Computed values

| crystal | space group | case | method | surface energy σ [J/m^2] |
|---|---|---|---|---|
| TiNb2Mo3 | P4/mmm | (110) surface, film thickness 9.0 Å | r²SCAN | 2.51 |